DFT results

Formula, Space group, System, experiment, Method, Remark, Result
"N₂H₄ on NH-terminated TiN(111), with 1 ML NH in the next-layer N sites", -, "not dissociated, surface concentration 1.08E14 cm-2", -, vdW-DF2, not checked against measurements; an idealized termination, "adsorption energy, defined as E(adsorbate/surface) − E(surface) − E(free adsorbate) -0.30 eV"
the reaction SiI2CH2CHCH2* → CH2CHCH2* + SiI2* on Si-terminated MnP-type RhSi(011) (axes b < a < c), -, -, -, r²SCAN+rVV10//rev-vdW-DF2, not checked against measurements, ΔrE for separately adsorbed species -0.09 eV
Al in place of Zr paired with a vacancy of O at the 180° domain wall on (100) in polar orthorhombic (Pca21) ZrO2, -, "with the tetragonal pattern kept and the polar layers in register, charge +1, defect at (0, 0, 0) and (0.25, -0.25, 0.25) of the non-polar parent's cell, 3-fold O site, one defect per 51 Å² of wall, wall moving with oxygen staying in its cation tetrahedron", -, r²SCAN on r²SCAN+rVV10 geometries, "not checked against measurements; the defect partly reverses its neighbours; the wall slides freely from some places; the fixed cell favours places midway through a step; depends on the cell's width; only estimated from the clean wall's barrier; uncorrected for its images' field, which can attract the wall", "overall activation energy for the domain wall to cross the defect, easier direction 0.353 eV; maximum cumulative energy rise as the domain wall passes the defect, harder direction 0.548 eV"
amorphous In₂O₃, -, "In atom (bonded to 5 O; to 6 O without the defect; 2.66 Å from the defect) at an O vacancy (charge +2; the missing O was bonded to 4 In; nearest metals In at 2.2 Å, In at 2.3 Å, In at 2.3 Å, In at 2.7 Å and In at 3.6 Å)", -, r2SCAN meta-GGA, "not checked against measurements; a learned potential made the glass; includes a lasting rearrangement of the glass; without the cell's charged background, about 0.2 eV higher per unit of positive charge; with the core hole its sign may differ", In 1s XPS binding energy shift (initial-state approximation) referenced to the mean of all In sites in the defect-free film -0.07 eV; initial-state ΔBE(In 1s) vs. the same atom without the defect 0.29 eV
elemental silver(111), "Fm-3m, #225", reconstruction not included, Ag (Fm-3m): mean surface energy 1.14 J/m² (crystal-vapor), LDA on rescaled PBEsol geometries, not checked against measurements, surface energy per unit area 1.17 J/m2
an O vacancy near the interface of orthorhombic Hf0.5Zr0.5O2(100) on amorphous Al2O3, -, "0.0 Å into the amorphous Al2O3 from interface 1, total charge 0, reaction: among the atoms of the O vacancy + H2, a step that breaks Al-H and Al-H and forms Zr-H and Hf-H", -, r2SCAN meta-GGA, "one path at one site in one model; a more direct path may be much lower; a higher saddle may be missing; more than one step, with one saddle converged; not checked against measurements", "ETS − E(site⁰) − E(H₂, gas) -0.19 eV"
amorphous indium gallium zinc oxide with an atomic ratio of In:Ga:Zn = 3:1:1, -, "Zn atom (bonded to 5 O; to 4 O without the defect; 2.97 Å from the defect) at interstitial H (charge -1; as a hydroxyl; nearest metals Ga at 2.4 Å, Zn at 2.7 Å, Ga at 2.8 Å, Zn at 2.8 Å and Zn at 3.0 Å)", -, HSE06 on r²SCAN geometries, "such values missed their lab check; a learned potential made the glass; it may ionize in a larger cell; metals trap two of the electrons, and in HSE06 such forms are almost never as stable as charge +1; includes a lasting rearrangement of the glass", ⁶⁷Zn quadrupolar coupling constant C_Q 26.1 MHz
amorphous indium gallium oxide with an atomic In:Ga ratio of 1:1, -, "In atom (bonded to 7 O; to 6 O without the defect; 3.77 Å from the defect) at an O vacancy holding one H (charge +1; as H on metal; the missing O was bonded to 3 In and 1 Ga; nearest metals Ga at 1.9 Å, In at 2.2 Å, In at 2.5 Å, In at 2.8 Å and In at 3.2 Å)", -, r2SCAN meta-GGA, "not checked against measurements; a learned potential made the glass; without the cell's charged background, about 0.2 eV higher per unit of positive charge; with the core hole its sign may differ", In 1s XPS binding energy shift (initial-state approximation) referenced to the mean of all In sites in the defect-free film 0.59 eV; initial-state ΔBE(In 1s) vs. the same atom without the defect 0.15 eV
SiH₄(ads) → SiH₃(ads) + H(ads) on CoSi(100) with mixed Co/Si termination, -, -, -, RPBE//rev-vdW-DF2, the saddle has no imaginary mode on a rigid slab; it probably has a faster way to split; the saddle is mainly another motion than the bond's breaking, activation barrier relative to the adsorbed reactant 0.11 eV; transition-state energy referenced to the vapour-phase reactant -0.40 eV
H₂S adsorbed at the bare (110) facet of RuAl, -, "not dissociated, surface concentration 1.00E14 cm-2", -, r²SCAN+rVV10, "at best metastable, as a reacted form is lower in r2SCAN+rVV10", "Q_Bader(adsorbate), net -0.10 e; adsorption-induced work function change -0.62 eV"
amorphous SiO₂ with 4.1 OH/nm², -, "H2O adsorbed on a full inhibitor layer of butylphosphonic acid (bound by BuPO3H2 + OH* → PC4H10O3* + H2O; 3.4 per nm²), at a gas pressure of 10 Pa, in a 1.45 nm² simulation cell", -, transition-state theory on rev-vdW-DF2//r²SCAN+rVV10, r2SCAN+rVV10 missed its lab check on layers' densities and losses; one patch of a glass that a learned potential made; the slab has a lower form, "log10 of the equilibrium fractional coverage of the molecular (non-dissociated) precursor state at 250 °C, ignoring its reactions -4.0"
reaction Hf(N(CH3)2)N* → Hf(N(CH3)2)* + N* on Hf/N-terminated HfN(100), -, -, -, r²SCAN+rVV10//rev-vdW-DF2, the same calculation in rev-vdW-DF2 missed its lab check; the program warned about an electronic state; the saddle has no imaginary mode on a rigid slab, activation barrier relative to the adsorbed reactant 2.76 eV